As26Ga27N (space group P1, #1), S at the As position; a hydrogen-like model (on r2SCAN's band mass) (remark: a hydrogen-like estimate); defect's deepest level by HSE06, from the nearer band edge: 0.01 eV; S's donor level below the conduction-band bottom, by HSE06: 0.01 eV
Ba4CdO16Sn11 (20-1) surface (space group Pm, #6); r²SCAN; surface energy: 0.5 J/m2
MnGe53 (space group F-43m); HSE06; calculated band gap: 0.0 eV
ScMo2Al4 (space group I4/mmm), (112) surface; r²SCAN; surface energy: 2.0 J/m2